cubic ordered ZnTe0.125Se0.875 [F-43m] by hybrid DFT (HSE06) -> electron complexity factor (HSE06) 0.9, smallest principal electron effective mass (HSE06) 0.14 m_e, HSE06 electron effective mass along the heaviest direction 0.14 m_e, smallest HSE06 direct gap between the first and second conduction bands near the band edge 1.05 eV, assured n-type complexity factor calculated with the HSE06 hybrid functional 0.9, assured electron density-of-states effective mass (HSE06) 0.14 m_e
Pnnm NiSb2(010) on P3121 GeO2(10-10) by r2SCAN+rVV10 -> shortest interatomic distance across the interface 1.96 Å
trigonal CuRh2Y3 [P-3m1] by DFT (r2SCAN) -> ρ_calc 7.35 g/cm3, energy relative to competing phases 17 meV atom⁻¹, cohesive energy 5.19 eV atom⁻¹, electronic density of states at the Fermi level N(EF) 0.47 per eV per atom
Fm-3m Pt(111) on I41/amd CaCrO4(100) by r2SCAN+rVV10 (remark: this method failed a lab check: work of separation) -> interface separation energy 0.793 J m-2